DFT results

hexagonal close-packed molybdenum; GGA-PBE; density of electronic states g(E) within roughly 0.2 eV on either side of the Fermi level 1.280 states/eV per atom
rhombohedral perovskite BiAlO₃; MACE-MPA-0 (machine-learned potential); volume per atom 11.6 Å^3/atom